Computed values

Task: estimate the r2SCAN meta-GGA result for C14H12N4 [P-1].
Answer: r2SCAN-calculated gap in the absence of spin-orbit effects 2.80 eV

Task: estimate the r2SCAN+rVV10 result for Cs2B12Br12 [#148].
Answer: C11 16.8 GPa, C12 9.5 GPa, C13 7.4 GPa, C33 13.8 GPa, C44 5.5 GPa and C14 -1.4 GPa

Task: estimate the r2SCAN meta-GGA result for YRhPd4 [Cmmm].
Answer: C44 63.7 GPa, C55 46.9 GPa and C66 62.1 GPa

Task: estimate the r2SCAN meta-GGA result for Y3SiS2 [#71].
Answer: Im ε_inter at ħω = 0.5 eV 9.1, Im ε_inter at ħω = 0.75 eV 3.6, Im ε_inter at ħω = 1 eV 3.5, Im ε_inter at ħω = 1.25 eV 3.9, Im ε_inter at ħω = 1.5 eV 3.9 and Im ε_inter at ħω = 2 eV 7.3

Q: What does r2SCAN+rVV10 give for Al2GaSb3 [#9]?
A: The m_h* (∥ b) is 0.33 m_0, the m_h* (14° from a) is 0.36 m_0 and the effective mass of holes at 14° to the ab-plane normal is 0.42 m_0.

Q: What does r2SCAN meta-GGA give for CaAu2 [Imma]?
A: The partial DOS of Ca 3d states at E_F per eV and Ca atom is 0.25 and the partial DOS of Au 5d states at E_F per eV and Au atom is 0.047.

Q: What does r2SCAN meta-GGA give for ordered ScGa4.5Al0.5 [#123]?
A: The N(E_F) is 0.44 per eV per atom.

Task: estimate the r2SCAN+rVV10 result for C13H11BrO2S [#2].
Answer: magnitude of e²qQ/h at the Br site 548 MHz and maximum bromine nuclear quadrupole resonance (NQR) frequency 275 MHz

Q: What does r2SCAN meta-GGA give for FePTe [P21/c]?
A: The zz component of the Fe electric-field-gradient tensor in its principal axis system is 4.02 ×10²¹ V/m², the EFG asymmetry (Fe) is 0.74, the zz component of the P electric-field-gradient tensor in its principal axis system is -8.62 ×10²¹ V/m², the EFG asymmetry (P) is 0.85, the zz component of the Te electric-field-gradient tensor in its principal axis system is 13.8 ×10²¹ V/m² and the EFG asymmetry (Te) is 0.53.

Task: estimate the r2SCAN+rVV10 result for Hg2SnS2Br2 [P21/c].
Answer: m*_DOS (electrons) 1.3 m_0, effective density of states for electrons at T = 300 K 3.6e+19 cm^-3, energy difference between the first and second conduction bands 0.00 eV, hole effective mass m_h* 1.9 m_0, effective hole mass for density of states calculations 3.5 m_0 and effective density of states at the valence band edge at 300 K 1.6e+20 cm^-3

Q: What does r2SCAN+rVV10 give for C13H12O3 [P21]?
A: The distance to the convex hull is 227 meV per atom, the crystal binding energy relative to isolated atoms is 5.07 eV/atom and the theoretical density is 1.38 g/cm3.

Q: What does r2SCAN+rVV10 give for InSb2Te [#12]?
A: The Im ε_inter at ħω = 3 eV is 11 and the Im ε_inter at ħω = 5 eV is 3.7.